Computed values

| compound | symmetry | method | volume [Å³/atom] |
|---|---|---|---|
| ZrSn2Te2Se4 | Cm | r2SCAN+D3(BJ) | 28.7 |